formula; case; theory; remark; result
amorphous indium-zinc oxide (1:3 In:Zn); "O atom (bonded to 3 In; 3.15 Å from the defect) at an O vacancy holding two H (charge 0; as two H on metals; the missing O was bonded to 1 In and 3 Zn; nearest metals In at 2.0 Å, Zn at 2.1 Å, Zn at 2.1 Å, Zn at 2.3 Å and In at 3.3 Å)"; r2SCAN; "not checked against measurements; a learned potential made the glass; with the core hole its sign may differ"; "O 1s binding energy shift without final-state effects, relative to the O average in the defect-free film -0.28 eV; defect-induced initial-state shift in the O 1s binding energy of the same atom 0.03 eV"
bare Ru(0001); band of the Ta-Cl stretch of Cl bonded to Ta (one mode per cell) at the reacting site after the step TaCl5 → TaCl4* + Cl*, 1.0 nm² cell; PBEsol; the product may have lower forms; bond length averaged over the stretching bonds 2.291 Å
Mo(110) with half a monolayer of O adsorbed at three-fold hollows in a (2×1) pattern; "C atom (bonded to O and Ru, and to 3 Mo of the surface; one of 2 alike) of intact adsorbed tricarbonyl(1,3-cyclohexadiene)ruthenium, coverage = 0.89/nm2"; PBEsol ΔSCF on r2SCAN+rVV10 geometries; "not checked against measurements; a bond of the surface opens"; core-level C 1s binding-energy shift (relative to C bonded to O and Ru in gaseous Ru(chd)(CO)3, after adding the adsorbate-free surface's work function) -2.94 eV
hafnon (hafnium orthosilicate); N–H complex (N_O–Hᵢ), charge +2, atom: N with 1 H at 1.03 Å, 1 O at 1.51 Å, 1 Si at 1.83 Å and 1 Hf at 2.20 Å, part of the defect; r2SCAN; -; ground-state Bader charge of N -1.04 e